DFT results

ordered Zr0.5Ti0.5B2(11-20) slab (P6/mmm, hexagonal), 9.3 Å film
functional: DFT-HSE06
remark: doubtful: it includes the strain energy of another functional's geometry
specific surface energy: 4.05 J/m²

KNa2 (P63/mmc), (10-10) surface, 12.7 Å film
functional: PET-OMAD-S (machine-learned potential)
specific surface energy: 0.14 J/m²

Sr2RhGa(11-20) slab (R3m, rhombohedral), 8.6 Å film
functional: MACE-MPA-0 (machine-learned potential)
specific surface energy: 0.53 J/m²

VIr3(311) slab (Pm-3m, cubic), 3.4 Å film
functional: DFT-HSE06
remark: doubtful: it includes the strain energy of another functional's geometry
specific surface energy: 3.44 J/m²